Simulation summary

Crystal	Symmetry	Case	Method	Volume per atom [Å3/atom]
InGa₃N₄	P4̄m2	-	PBEsol	12.3
VRuB	Pmma	-	PBE	10.8
NaGaTe₂	R3m	-	optB88-vdW	33.1
Ni₃GeSi₂	P2₁/m	+2% (001) biaxial strain	PET-OMat-S (machine-learned potential)	12.4
Dy3CoGaSe7	P63	-	PBE	23.2
InGa₂B₂P₅	I4̄m2	-	PBE+D3(BJ)	17.3
Sn₇Si	P3m1	-1.5% (0001) biaxial strain	r2SCAN	32.5
NaLiBi₂Hf₄O₁₂	Pm	-	MACE-MPA-0 (machine-learned potential)	13.2